Within PBEsol on r2SCAN+rVV10 geometries, an unsupported (101) nanosheet comprising 6 cationic layers of t-Hf₀.₅Zr₀.₅O₂ (P42/nmc) (orientation referred to a 3.6 × 3.6 × 5.2 Å cell, alternate Hf and Zr planes, clean slab, 2 Nd replacing Hf and 1 O vacancy per 45 Å² lateral cell, dopants in the second cation plane) (remark: not checked against measurements; the doped film is only metastable) is found to have a Nd incorporation energy from hexagonal Nd₂O₃ with monoclinic HfO₂ formed of -0.653 eV per Nd and a vacuum-level offset of the doped film minus that of the undoped film (dopant-side face relative to the opposite face) of -1.18 eV.